Formula & System & Functional & Remark & Adsorption energy per adsorbate averaged over the adlayer, 0.6 per square nanometre, negative if bound [eV] & Adsorption energy per adsorbate averaged over the adlayer, 1.3 per square nanometre, negative if bound [eV] & Adsorption energy per adsorbate averaged over the adlayer, 1.9 per square nanometre, negative if bound [eV] & Adsorption energy per adsorbate averaged over the adlayer, 2.5 per square nanometre, negative if bound [eV] \\
\hline
adlayer of dmbd on Ru(0001) & 1.59 nm² cell, dmbd: 2,3-dimethylbutadiene & r2SCAN+rVV10//rev-vdW-DF2 & not checked against measurements & -2.98 & -2.87 & -2.77 & -2.64 \\